At the DFT (PBEsol) level, tantalum atoms randomly occupying aluminum lattice sites in aluminum in Fm-3m (5.8 per 100 lattice sites) shows a typical nearest-neighbor distance d(Ta–Ta) of 3.49 angstrom, a typical separation of Ta from its nearest Al neighbour of 2.79 angstrom and a typical nearest-neighbor distance d(Al–Al) of 2.80 angstrom.